Simulation summary

Task: estimate the TASK result for V substituting for Si in Na2CdSiSe4 [I-4] (1 in 4).
Answer: net spin magnetic moment per cell 0.990 μ_B and largest single-site spin moment (m$_{max}$) 1.336 μ_B

Task: estimate the GGA-PBEsol result for the point defect W$_{Mo}$ (next to 3 Mo, 1 Ti and 12 V) in TiV$_8$Mo$_3$ [P3m1, no. 156] (1-in-9 replacement).
Answer: ΔE$_{sub}$ -0.14 eV

Task: estimate the GGA-PBEsol result for AgAl2PtTi2 [P-6m2] (remark: without LO-TO splitting).
Answer: highest optical phonon frequency at Γ 329 cm⁻¹

Task: estimate the SCAN+rVV10 result for Fe substituting for Zr in ZrS [P4/nmm] (1 in 16) (remark: doubtful).
Answer: net spin magnetic moment per cell 2.499 μ_B

Q: What does GGA-PBEsol give for the (100) surface of Ra2MgF6 [I4/mmm] (4.1 Å film)?
A: The E$_{vac}$ − E$_{VBM}$ is 7.88 eV.

Q: What does r2SCAN meta-GGA give for the point defect N$_{i}^{0}$ in Ti$_3$WMo$_2$B$_4$ [Amm2, no. 38] (30 atoms per supercell)?
A: The largest displacement of a host atom is 0.267 Å.

Task: estimate the mBEEF result for Ta substituting for Hf in vacancy-ordered double perovskite Rb2HfCl6 [Fm-3m] (1 in 4) (remark: doubtful: it includes the strain energy of another functional's geometry).
Answer: ΔE$_{sub}$ 3.81 eV

Q: What does r2SCAN meta-GGA give for SrZnGa$_2$ [Cmcm, no. 63]?
A: The volume per atom is 21.2 Å^3/atom.

Task: estimate the PET-OMat-S+D3(BJ) (machine-learned potential) result for In$_4$Ga$_4$SiP$_5$Sb$_2$ [P3m1, no. 156] (well-separated dopants).
Answer: pair interaction energy (negative = attractive) -0.398 eV

Q: What does PBEsol+U give for a neutral Zn-on-Ga antisite (next to 2 N) in Zn3Ga2Si3N8 [Cmm2] (32-atom cell) (remark: doubtful)?
A: The net spin magnetic moment per cell is 0.333 μ_B and the largest single-site spin moment (m$_{max}$) is 0.113 μ_B.

Q: What does DFT-LDA give for a two-dimensional crystal of Cu$_2$CrS$_4$ [P$\bar{4}$2m, no. 111] (3-layer)?
A: The electron affinity is 5.44 eV.

Task: estimate the HSE06 hybrid DFT result for the point defect V$_{Sn}^{0}$ in BaAu$_2$SnSb [I$\bar{4}$m2, no. 119] (25-atom cell, μ$_i$ = μ$_i$(pure element)) (remark: doubtful: it includes the strain energy of another functional's geometry).
Answer: energy of formation 0.37 eV

Q: What does TM give for Sn$_2$Pt$_3$S$_3$Se$_7$ [P3m1, no. 156]?
A: The electronic DOS in a window of about ±0.4 eV centered on the Fermi energy is 0.167 states/eV per atom.

Task: estimate the HSE06 hybrid DFT result for Ru substituting for Cd in CdAs2 [I4122] (1 in 8).
Answer: calculated maximum gap around the Fermi energy 0.609 eV, calculated occupied-unoccupied gap 0.609 eV, net spin magnetic moment per cell 2 μ_B and largest single-site spin moment (m$_{max}$) 1.488 μ_B
Measurements on undoped CdAs2 (I4122) find a band gap of 1.0 eV (approximate value, crystalline).

Task: estimate the r2SCAN-L result for the point defect V$_{La}^{0}$ in La$_2$Ir$_3$PdSi$_4$ [P$\bar{4}$m2, no. 115] (30-atom cell, μ$_i$ = μ$_i$(pure element)) (remark: doubtful: it includes the strain energy of another functional's geometry).
Answer: energy of formation 4.35 eV

Q: What does SevenNet-l3i5 (machine-learned potential) give for Co$_4$Pd$_3$Mn$_2$ [C2/m, no. 12]?
A: The formation energy from the elements is 0.00 eV/atom.

Q: What does GGA-PBEsol give for the point defect Sn$_{Ge}$ (6-fold site) in BaGe$_7$P$_{12}$ [R$\bar{3}$, no. 148] (1-in-14 replacement)?
A: The ΔE$_{sub}$ is -0.16 eV.

Task: estimate the r2SCAN meta-GGA result for PbSn$_5$Se$_6$ [C2/m, no. 12].
Answer: calculated band gap E$_g$ 0.00 eV

Q: What does BEEF-vdW give for Rh$_2$ZnGe [P4/mmm, no. 123]?
A: The electronic DOS in a window of about ±0.2 eV centered on the Fermi energy is 0.381 states/eV per atom and the average electron speed at the Fermi level is 4.510 10⁵ m/s.

Q: What does HSE06 hybrid DFT give for PbPoMnO$_6$ [P312, no. 149]?
A: The calculated maximum gap around the Fermi energy is 1.054 eV, the calculated occupied-unoccupied gap is 1.054 eV and the largest single-site spin moment (m$_{max}$) is 2.938 μ_B.

Q: What does r2SCAN meta-GGA give for the (110) surface of MnCo5Ga4 [P4/mmm] (4.0 Å film) (remark: doubtful)?
A: The γ$_{surf}$ is 1.61 J m⁻².

Q: What does GLLB-SC give for a two-dimensional crystal of NbSe$_2$Cl$_2$ [P$\bar{1}$, no. 2] (1 layer thick)?
A: The conduction-band effective mass is 1.35 mₑ.

Q: What does GGA-PBEsol give for the CsZnInCl$_6$(11$\bar{2}$0) surface [P312, no. 149] (d$_{slab}$ = 12.9 Å)?
A: The E$_{vac}$ − E$_{VBM}$ is 7.28 eV.

Task: estimate the GGA-PBEsol result for Ga$_2$Al$_2$BAs$_5$ [R3m, no. 160].
Answer: formation energy from the elements -0.17 eV/atom

Task: estimate the PBEsol+SOC result for the (101) surface of Tb2O2Te [I4/mmm] (3.7 Å film).
Answer: work function Φ 3.16 eV

Q: What does r2SCAN meta-GGA give for the Y$_2$GaTe(001) surface [Cmcm, no. 63] (d$_{slab}$ = 6.2 Å)?
A: The work function Φ is 2.99 eV.

Task: estimate the r2SCAN meta-GGA result for chalcopyrite cadmium germanium arsenide.
Answer: unit-cell edge length a 5.991 Å and cell length c 11.28 Å
Measurements on it find a = 5.943, c = 11.217 Å (chalcopyrite, 298 K).

Task: estimate the rVV10 result for ordered NbPtS$_3$Te$_{0.5}$Se$_{0.5}$ [Cm, no. 8].
Answer: electronic DOS in a window of about ±0.4 eV centered on the Fermi energy 0.424 states/eV per atom, modulus of rigidity (Hill average) 26.46 GPa, modulus of elasticity (Hill average) 66.86 GPa, largest normal-mode wavenumber at the simulation cell's Brillouin-zone center 385.6 cm⁻¹, NbPtS$_3$Se–NbPtS$_3$Te mixing energy (Pm endmembers as reference) -1.966 meV atom⁻¹ and Poisson's ratio (Hill) 0.264

Q: What does DFT-LDA give for the (100) surface of HfSnSe2Te2 [C2/m] (12.5 Å film) (remark: doubtful: it includes the strain energy of another functional's geometry)?
A: The γ$_{surf}$ is 0.17 J m⁻².

Task: estimate the TASK result for chalcopyrite lithium aluminum telluride.
Answer: calculated band gap E$_g$ 3.77 eV

Q: What does r2SCAN meta-GGA give for N substituting for O in tetragonal YOCl [P4/nmm] (1 in 8) (remark: doubtful)?
A: The largest single-site spin moment (m$_{max}$) is 0.538 μ_B.

Task: estimate the HSE06 hybrid DFT result for Hf2Ti2CrN4 [Cm].
Answer: magnetic moment 0.15 μB per atom